transition-state theory on rev-vdW-DF2//r²SCAN+rVV10 run on bare ruthenium(0001), reaction TiCl4 → TiCl3* + Cl* at a full inhibitor layer of (dimethylamino)trimethylsilane (bound by SiMe3(NMe2) → SiC5H14N* + ½ H2; 1.9 per nm²), less one molecule per cell,, supercell area 1.57 nm², p_gas = 10 Pa (remark: not checked against measurements; an unconfirmed saddle; with estimated vibrations) finished: Arrhenius activation energy of the reaction from the adsorbed state (250 °C) = 0.61 eV, log10 of the rate constant of the reaction from the adsorbed state in s⁻¹ (250 °C) = 7.2, log10 of the reverse rate constant in s⁻¹ (250 °C) = 11.1, log10 of the forward rate per site in s⁻¹, ignoring the reverse reaction (250 °C) = 4.2
transition-state theory on ωB97M-V//r²SCAN+rVV10 run on amorphous Si3N4 with 4.3 NH2 and 4.3 NH per nm², carrying the product of N-H* + Ru(C6H6)(chd) → N-Ru(C6H6)(chd·H)*, reaction Ru(C6H6)(chd·H)* + H2 → Ru(chd·H)(H2)* + C6H6 (with the co-reactant's H-H bond parted), 1.16 nm² cell, gas at 10 Pa (remark: not checked against measurements; a lower path may exist; its edge-sharing tetrahedra may be unusually reactive; one patch of a glass that a learned potential made; the precursor's own reaction is doubtful; the slab has a lower form) finished: Arrhenius activation energy of the reaction from the adsorbed state (250 °C) = 0.49 eV, log10 of the rate constant of the reaction from the adsorbed state in s⁻¹ (250 °C) = 6.5, log10 of the reverse rate constant in s⁻¹ (250 °C) = 5.5, log10 of the reaction probability per collision (250 °C) = -6.1
transition-state theory on r²SCAN+rVV10 run on methylated a-SiO2 (SiOCH model) with 2.8 Si-CH3 and 1.4 OH per nm², reaction O-H* + Ru(EtCp)2 → O-Ru(EtCp)* + EtCpH (Ru(EtCp)2 = bis(ethylcyclopentadienyl)ruthenium) at a full inhibitor layer of acetic acid (bound by AcOH + OH* → C2H3O2* + H2O; 0.7 per nm²), supercell area 1.45 nm², p_gas = 10 Pa (remark: not checked against measurements; one patch of a glass that a learned potential made; the slab may have a lower form; with estimated vibrations) finished: Arrhenius activation energy of the reaction from the adsorbed state (250 °C) = 2.28 eV, log10 of the prefactor of the reaction from the adsorbed state in s⁻¹ (250 °C) = 13.2, log10 of the rate constant of the reaction from the adsorbed state in s⁻¹ (250 °C) = -8.7, log10 of the reverse rate constant in s⁻¹ (250 °C) = 7.6, Arrhenius activation energy of desorption of the gaseous product (250 °C) = 1.43 eV, log10 of the prefactor of desorption of the gaseous product in s⁻¹ (250 °C) = 19.2
transition-state theory on r²SCAN+rVV10 run on a-Al2O3 (7.2 OH/nm²), reaction [C6H6N]* + MoO2Br2 → Br* + [C6H6N]MoO2Br at a full inhibitor layer of aniline (bound by aniline + OH* → C6H6N* + H2O; 4.5 per nm²), supercell area 1.11 nm², p_gas = 10 Pa (remark: not checked against measurements; from a constrained structure, not a true saddle; one patch of a glass that a learned potential made; the slab has a lower form; the top may be a constrained point on the way into the layer; with estimated vibrations) finished: Arrhenius activation energy of the reaction from the adsorbed state (400 °C) = 1.47 eV, log10 of the prefactor of the reaction from the adsorbed state in s⁻¹ (400 °C) = 12.2, log10 of the rate constant of the reaction from the adsorbed state in s⁻¹ (400 °C) = 1.2, log10 of the reaction probability per collision (400 °C) = -14.5
transition-state theory on optB88-vdW//r²SCAN+rVV10 run on TiN(100) (clean surface), reaction [C3H7O]* + Ru(EtCp)2 → EtCp* + [C3H7O]Ru(EtCp) (Ru(EtCp)2 = bis(ethylcyclopentadienyl)ruthenium) at a full inhibitor layer of isopropanol (bound by iPrOH → C3H7O* + ½ H2; 5.0 per nm²), supercell area 1.78 nm², p_gas = 10 Pa (remark: not checked against measurements; from a constrained structure, not a true saddle; its electronic state is in doubt; with estimated vibrations) finished: Arrhenius activation energy of the reaction from the adsorbed state (250 °C) = 8.78 eV, log10 of the rate constant of the reaction from the adsorbed state in s⁻¹ (250 °C) = -71.1
transition-state theory on rev-vdW-DF2//r²SCAN+rVV10 run on bare W(110), reaction Hf(NEtMe)4 → C12H31HfN4* + H* (by C-H scission; Hf(NEtMe)4 = tetrakis(ethylmethylamido)hafnium) at a full inhibitor layer of (dimethylamino)trimethylsilane (bound by SiMe3(NMe2) → SiC5H14N* + ½ H2; 2.0 per nm²), less one molecule per cell,, 1.48 nm² cell, gas at 10 Pa (remark: not checked against measurements; with estimated vibrations) finished: Arrhenius activation energy of the reaction from the adsorbed state (250 °C) = 0.43 eV, log10 of the rate constant of the reaction from the adsorbed state in s⁻¹ (250 °C) = 9.0, log10 of the reverse rate constant in s⁻¹ (250 °C) = -1.9, log10 of the reaction probability per collision (250 °C) = 0.0
transition-state theory on HSE06-D3(BJ)//r²SCAN+rVV10 run on a-HfO2 (6.7 OH/nm²), reaction O-H* + HfCp(NMe2)3 → O-Hf(C5H5)(NMe2)2* + HNMe2 (HfCp(NMe2)3 = (cyclopentadienyl)tris(dimethylamido)hafnium) at a full inhibitor layer of aniline (bound by aniline + OH* → C6H6N* + H2O; 4.2 per nm²), supercell area 1.19 nm², p_gas = 10 Pa (remark: not checked against measurements; a surface atom is drawn up, over an unknown barrier; an unconfirmed saddle; one patch of a glass that a learned potential made; with estimated vibrations) finished: Arrhenius activation energy of the reaction from the adsorbed state (250 °C) = 2.46 eV, log10 of the rate constant of the reaction from the adsorbed state in s⁻¹ (250 °C) = -15.6, log10 of the reaction probability per collision (250 °C) = -28.2
transition-state theory on optB88-vdW//r²SCAN+rVV10 run on bare Mo(110), reaction Mo(CO)6 → Mo(CO)5* + CO* at a full inhibitor layer of 1,3-dimethylimidazol-2-ylidene (bound by IMe → C5H7N2* + ½ H2; 2.6 per nm²), 1.54 nm² cell, gas at 10 Pa (remark: not checked against measurements; an unconfirmed saddle; the inhibitors move aside, over an unknown barrier; with estimated vibrations) finished: Arrhenius activation energy of the reaction from the adsorbed state (250 °C) = 1.42 eV, log10 of the rate constant of the reaction from the adsorbed state in s⁻¹ (250 °C) = -4.7, log10 of the reverse rate constant in s⁻¹ (250 °C) = -9.1, log10 of the reaction probability per collision (250 °C) = -15.7
transition-state theory on rev-vdW-DF2//r²SCAN+rVV10 run on Mo native oxide, modeled as a-MoO3 with 4.1 OH/nm², reaction Ru(tmm)(CO)3 → Ru(tmm)(CO)2* + CO (Ru(tmm)(CO)3 = tricarbonyl(trimethylenemethane)ruthenium) at a full inhibitor layer of (dimethylamino)trimethylsilane (bound by SiMe3(NMe2) + H* → SiC3H9* + C2H7N; 2.7 per nm²), supercell area 1.46 nm², p_gas = 10 Pa (remark: not checked against measurements; one patch of a glass that a learned potential made; with estimated vibrations) finished: Arrhenius activation energy of the reaction from the adsorbed state (250 °C) = 2.03 eV, log10 of the rate constant of the reaction from the adsorbed state in s⁻¹ (250 °C) = -6.1, log10 of the reverse rate constant in s⁻¹ (250 °C) = 10.4, Arrhenius activation energy of desorption of the gaseous product (250 °C) = 0.16 eV, log10 of the rate constant of desorption of the gaseous product in s⁻¹ (250 °C) = 12.4, log10 of the reaction probability per collision (250 °C) = -20.7